Computed values

compound, symmetry, case, method, on-site magnetic moment of the solute [μB], defect-induced magnetic moment change ΔM [μB]
Co, "Fm3̄m, No. 225", point defect Ir_Co, RPBE, 0.6, -1.4